Simulation summary

| Compound | Case | Functional | Remark | E − E(AbA BcB) at -2 V/nm [meV per unit cell] | E − E(AbA BcB) at -1 V/nm [meV per unit cell] | E − E(AbA BcB) at -0.4 V/nm [meV per unit cell] | E − E(AbA BcB) at 0 V/nm [meV per unit cell] | E − E(AbA BcB) at 0.4 V/nm [meV per unit cell] | E − E(AbA BcB) at 1 V/nm [meV per unit cell] |
|---|---|---|---|---|---|---|---|---|---|
| R-type MoSe2/WSe2 heterobilayer (MoSe2 on top) with AbA CaC stacking | first letter is the lowest site, anion sites in capitals, strained into a common cell, applied E_⊥ = D/ε_0, positive toward the top layer, atoms fixed | DFT (LDA) | not checked against measurements | 3.11 | 2.42 | 2.01 | 1.74 | 1.46 | 1.05 |
| parallel bilayer of H-MoTe2 midway between AbA BcB and AbA CaC stacking | stacking written from the bottom layer up, anion sites capitalized, field D/ε0 applied normal to the layers, positive toward the top, no relaxation in the field | DFT (LDA) | not checked against measurements | 27.13 | 26.78 | 26.56 | 26.40 | 26.24 | 25.99 |